DFT-r2SCAN run on La2Mn2O3Se2 (space group I4/mmm), (001) surface, outermost layer half a plane of Se, subsurface La and, on the other side, outermost layer half a plane of Se, subsurface Mn2O finished: average surface energy = 0.87 J m⁻², E − E_VBM of occupied surface states = 0.34 eV, average isotropic surface stress (positive = tensile) = 0.2 N/m
DFT-r2SCAN run on Cu2IrO5 (space group C2/c), (20-1) surface, outermost layer 1.5 O (out of 2 O), subsurface O and Cu and, on the other side, outermost layer 0.5 O (out of 2 O), subsurface O and O finished: average surface energy = 0.92 J m⁻², average isotropic surface stress (positive = tensile) = -0.1 N/m
DFT-r2SCAN run on ordered Hf0.5Zr0.5Au2 (space group P4/mmm), (001) surface, outermost layer Au, subsurface Hf and, on the other side, outermost layer Au, subsurface Zr finished: average surface energy = 1.68 J m⁻², average isotropic surface stress (positive = tensile) = 3.0 N/m
DFT-r2SCAN run on Zr5AlSn2 (space group I4/mcm), (110) surface, outermost layer Zr2Sn2, subsurface 2 Zr and, on the other side, outermost layer 2 Zr, subsurface Sn finished: average surface energy = 1.59 J m⁻², average isotropic surface stress (positive = tensile) = 1.7 N/m
DFT-r2SCAN run on ScMg2Rh (space group I4/mmm), (001) surface, outermost layer Mg, subsurface Sc and, on the other side, outermost layer 2 Mg, subsurface Mg finished: average surface energy = 0.80 J m⁻², average isotropic surface stress (positive = tensile) = 0.9 N/m
DFT-r2SCAN run on Ti5Mn4Fe (space group P4/mmm), (001) surface, outermost layer Mn, subsurface Ti, Mn, Ti, Mn and Ti and, on the other side, outermost layer Ti, subsurface Mn, Ti and Fe finished: average surface energy = 1.69 J m⁻², average isotropic surface stress (positive = tensile) = 2.4 N/m
DFT-r2SCAN run on MoSi2-type Ti2Pd (space group I4/mmm), (001) surface, ending in Pd over Ti and, on the other side, ending in Ti over Ti finished: average surface energy = 1.97 J m⁻², average isotropic surface stress (positive = tensile) = 2.3 N/m
DFT-r2SCAN run on C14 SrMg2 (space group P63/mmc), (0001) surface, ending in Sr over Mg and, on the other side, ending in 3 Mg over Sr finished: average surface energy = 0.67 J m⁻², average isotropic surface stress (positive = tensile) = 0.2 N/m
DFT-r2SCAN run on ordered Mg0.75Zn0.25O (space group Cmmm), (010) surface, outermost layer MgZnO2, subsurface Mg2O2 and, on the other side, outermost layer Mg2O2, subsurface MgZnO2 finished: average surface energy = 1.02 J m⁻², E − E_VBM of occupied surface states = 0.25 eV, offset of the empty surface band minimum below the bulk CBM = 0.67 eV, average isotropic surface stress (positive = tensile) = 3.7 N/m
DFT-r2SCAN run on Nb4SnC2P (space group P-6m2), (10-11) surface, outermost layer Nb, subsurface C and, on the other side, outermost layer P, subsurface Nb and C finished: average surface energy = 1.91 J m⁻², average isotropic surface stress (positive = tensile) = 2.6 N/m
DFT-r2SCAN run on Sr3Ga3Al (space group C2/m), (001) surface, ending in Sr over Al and, on the other side, ending in SrGa over SrGa, SrGa and SrGa finished: average surface energy = 0.69 J m⁻², average isotropic surface stress (positive = tensile) = 0.9 N/m
DFT-r2SCAN run on Mg2PtSi (space group P63/mmc), (10-10) surface, ending in 2 Si over Mg2Pt and, on the other side, ending in Mg2Pt over Mg2Pt finished: average surface energy = 1.28 J m⁻², average isotropic surface stress (positive = tensile) = 1.1 N/m
DFT-r2SCAN run on PdCrTeO6 (space group P4_2nm), (001) surface, outermost layer PdO2, subsurface Te and, on the other side, outermost layer Cr, subsurface 2 O finished: average surface energy = 1.51 J m⁻², average isotropic surface stress (positive = tensile) = 0.0 N/m
DFT-r2SCAN run on CoIr3 (space group C2/m), (001) surface, outermost layer Co, subsurface Ir and, on the other side, outermost layer Ir, subsurface Ir and Ir finished: average surface energy = 2.93 J m⁻², average isotropic surface stress (positive = tensile) = 1.6 N/m
DFT-r2SCAN run on Zr5Al3 (space group P6_3/mcm), (10-10) surface, outermost layer Zr, subsurface Zr and Al and, on the other side, outermost layer ZrAl, subsurface Zr finished: average surface energy = 1.78 J m⁻², average isotropic surface stress (positive = tensile) = 1.3 N/m
DFT-r2SCAN run on LuNiSn4 (space group Cmmm), (001) surface, outermost layer Ni2Sn5, subsurface Lu2Sn3 and, on the other side, outermost layer Lu2Sn3, subsurface Ni2Sn5 finished: average surface energy = 0.84 J m⁻², average isotropic surface stress (positive = tensile) = 1.6 N/m
DFT-r2SCAN run on BaRe2O8·H2O (space group P-1), (001) surface, outermost layer half a plane of H, subsurface half a plane of O, half a plane of H and 2 O and, on the other side, outermost layer half a plane of H, subsurface half a plane of O, half a plane of H and O finished: average surface energy = 0.21 J m⁻², average isotropic surface stress (positive = tensile) = 0.2 N/m
DFT-r2SCAN run on CrSnO4 (space group Cmmm), (110) surface, outermost layer O, subsurface Cr and, on the other side, outermost layer O, subsurface Sn finished: average surface energy = 1.27 J m⁻², average isotropic surface stress (positive = tensile) = 1.5 N/m
DFT-r2SCAN run on ScZrAu2Ga2 (space group P-6m2), (10-11) surface, outermost layer Au, subsurface Ga and, on the other side, outermost layer Zr, subsurface Ga finished: average surface energy = 1.63 J m⁻², average isotropic surface stress (positive = tensile) = 0.1 N/m
DFT-r2SCAN run on Sr2Ir4InSb3 (space group P-4m2), (100) surface, ending in SrIr2Sb2 over SrIr2InSb and, on the other side, ending in SrIr2InSb over SrIr2Sb2 finished: average surface energy = 0.89 J m⁻², average isotropic surface stress (positive = tensile) = 1.9 N/m
DFT-r2SCAN run on AlCr5Se8 (space group F-43m), (111) surface, ending in Cr over Al and, on the other side, ending in Cr over 4 Se finished: average surface energy = 0.74 J m⁻², average isotropic surface stress (positive = tensile) = 0.6 N/m
DFT-r2SCAN run on ScRhAs (space group P-62m), (10-10) surface, outermost layer half a plane of Rh, subsurface As and, on the other side, outermost layer half a plane of Rh, subsurface ScRhAs finished: average surface energy = 1.53 J m⁻², average isotropic surface stress (positive = tensile) = 2.3 N/m
DFT-r2SCAN run on γ''-NbNi3 (space group I4/mmm), (101) surface, outermost layer Ni, subsurface Ni and Nb and, on the other side, outermost layer Ni, subsurface Nb finished: average surface energy = 2.97 J m⁻², average isotropic surface stress (positive = tensile) = 2.2 N/m
DFT-r2SCAN run on Fe2Rh4ZnGa (space group P4/mmm), (001) surface, ending in 2 Rh over FeGa and, on the other side, ending in FeZn over 2 Rh finished: average surface energy = 2.51 J m⁻², average isotropic surface stress (positive = tensile) = 2.0 N/m
DFT-r2SCAN run on Nb6RuPd (space group Pm-3), (110) surface, outermost layer RuPd, subsurface 2 Nb and, on the other side, outermost layer 2 Nb, subsurface 2 Nb and 2 Nb finished: average surface energy = 2.72 J m⁻², average isotropic surface stress (positive = tensile) = 2.1 N/m
DFT-r2SCAN run on Sc2PdAg (space group P4/mmm), (001) surface, ending in Ag over Sc and, on the other side, ending in Sc over Pd finished: average surface energy = 1.33 J m⁻², average isotropic surface stress (positive = tensile) = 1.6 N/m
DFT-r2SCAN run on CeFe2Al10 (space group Cmcm), (111) surface, outermost layer 0.5 Al (out of 2 Al), subsurface Al, Al, Al, Al, 2 Fe, Al, Al, Al, Al, 2 Al and 2 Al and, on the other side, outermost layer 1.5 Al (out of 2 Al), subsurface 2 Al and CeAl finished: average surface energy = 1.58 J m⁻², average isotropic surface stress (positive = tensile) = 1.0 N/m
DFT-r2SCAN run on Sr4Ca3Mg (space group P4/mmm), (100) surface, outermost layer half a plane of Sr, subsurface Ca3Mg finished: average surface energy = 0.53 J m⁻², average isotropic surface stress (positive = tensile) = 0.2 N/m
DFT-r2SCAN run on Y2Co12P7 (space group P-6), (10-10) surface, outermost layer CoP, subsurface Co and, on the other side, outermost layer Co, subsurface P and Y finished: average surface energy = 1.85 J m⁻², average isotropic surface stress (positive = tensile) = 1.2 N/m
DFT-r2SCAN run on LaCoC2 (space group Cc), (001) surface, ending in half a plane of La over C and, on the other side, ending in half a plane of La over Co finished: average surface energy = 2.10 J m⁻², average isotropic surface stress (positive = tensile) = 1.2 N/m
r²SCAN+U run on Y2CoF8 (space group C2/m), (001) surface, outermost layer F, subsurface 2 F and, on the other side, outermost layer F (out of 3 F), subsurface Co finished: average surface energy = 0.73 J m⁻², E − E_VBM of occupied surface states = 0.96 eV, offset of the empty surface band minimum below the bulk CBM = 0.11 eV, average isotropic surface stress (positive = tensile) = 0.7 N/m
DFT-r2SCAN run on Ho2Au2Sn (space group P42/mnm), (001) surface, ending in half a plane of Au over Sn and, on the other side, ending in half a plane of Au over 2 Ho finished: average surface energy = 1.35 J m⁻², average isotropic surface stress (positive = tensile) = 0.8 N/m